Computed values

r²SCAN gives AgH3NI (space group P21/m, no. 11) a direction-averaged optical dielectric constant of 3.784 and a n∞ (orientational average) of 1.945.

r²SCAN gives Rb2CaThSe4 (space group P2/m, no. 10) a direction-averaged optical dielectric constant of 4.529 and a n∞ (orientational average) of 2.128.

r2SCAN+D3(BJ) predicts that BeAlSiP3 (space group Cc) has a direction-averaged optical dielectric constant of 8.371 and a n∞ (orientational average) of 2.893.

SOGGA11 gives MgCu2SiS2Se2 (space group Fmm2) (remark: doubtful) a direction-averaged optical dielectric constant of 7.881 and a n∞ (orientational average) of 2.807.

r2SCAN+D4 predicts that RbNaAuSb (space group Ama2, no. 40) (remark: doubtful) has a direction-averaged optical dielectric constant of 8.035 and a n∞ (orientational average) of 2.835.

GGA-PBEsol predicts that Cs2ZnSnTe4 (space group I-42m, no. 121) (remark: doubtful) has a direction-averaged optical dielectric constant of 7.456 and a n∞ (orientational average) of 2.731.

SG4 gives Li2ZrCl6 (space group R-3, no. 148) a direction-averaged optical dielectric constant of 3.205, a n∞ (orientational average) of 1.790 and a birefringence (ne − no) of -0.134.

GGA-PBEsol gives SnC (space group P42/mnm, no. 136) (+1% strain along the [001] axis, no transverse cell relaxation) (remark: doubtful) a direction-averaged optical dielectric constant of 9.694 and a n∞ (orientational average) of 3.114.

r2SCAN+D3(BJ)-ATM predicts that CsKWO2F4 (space group Cm, no. 8) ((001) plane strained biaxially by +3%, remaining dimensions unchanged) has a direction-averaged optical dielectric constant of 2.342 and a n∞ (orientational average) of 1.530.

HLE16 predicts that BiSbIn2O6 (space group Pmn21, no. 31) has a direction-averaged optical dielectric constant of 4.955 and a n∞ (orientational average) of 2.226.

r²SCAN predicts that LiGaSeS (space group I212121, no. 24) has a direction-averaged optical dielectric constant of 4.967 and a n∞ (orientational average) of 2.229.

GGA-PBEsol gives HgP2 (space group Pna21, no. 33) a direction-averaged optical dielectric constant of 13.23 and a n∞ (orientational average) of 3.637.

Experiment gives V2O5 (Pmmn) an electronic permittivity of 4 and a refractive index of 2.42. r2SCAN+D3(BJ) predicts that high-pressure δ-V2O5 has a direction-averaged optical dielectric constant of 7.941 and a n∞ (orientational average) of 2.818.

GGA-PBEsol predicts that SrTaNO2 (space group I4cm) (remark: doubtful) has a direction-averaged optical dielectric constant of 6.378, a lattice thermal conductivity at 300 K, averaged over x, y and z of 7.766 W/mK, a phonon thermal conductivity perpendicular to the c-axis at 300 K of 8.025 W/mK, a c-axis lattice thermal conductivity at 300 K of 7.247 W/mK, a direction-averaged lattice contribution to the thermal conductivity at 300 K with every element isotopically pure of 7.779 W/mK and a n∞ (orientational average) of 2.526.

GGA-PBEsol gives TaNb3N4O4 (space group P1, no. 1) a direction-averaged optical dielectric constant of 10.22 and a n∞ (orientational average) of 3.197.

r²SCAN predicts that Na2CuPS4 (space group I-4, no. 82) (same cell size and shape as Ag2CuPS4) has a direction-averaged optical dielectric constant of 4.881, a n∞ (orientational average) of 2.209 and a birefringence (ne − no) of 0.175.